DFT results

* PdCaF4 (I4/mcm): r2SCAN modulus of rigidity 34.9 GPa, Young's modulus E 92.3 GPa, negative ratio of transverse to axial strain 0.32, mass density 4.59 g/cm^3, incompressibility K 84.9 GPa, elastic anisotropy (universal index) 0.38 [expt.: density = 4.58 g/cm³ (KBrF4 type, X-ray)]
* Fe11TiO16 (Pnnm): r2SCAN+U Ti magnetic moment -0.08 μB